Simulation summary

LAK on r2SCAN geometries run on InGaZnO4 (amorphous, low density, 5.53 g/cm³), O atom (bonded to 1 Ga and 3 Zn; 3.49 Å from the defect) at an O vacancy holding one H (charge -1; as H on metal; the missing O was bonded to 1 In, 1 Ga and 1 Zn; nearest metals Zn at 1.8 Å, In at 2.4 Å, Ga at 2.8 Å, In at 2.9 Å and Zn at 3.0 Å) (remark: such values missed their lab check; a learned potential made the glass; metals trap two of the electrons, and in HSE06 such forms are almost never as stable as charge +1; includes a lasting rearrangement of the glass) finished: quadrupole coupling C_Q of ¹⁷O = 1.90 MHz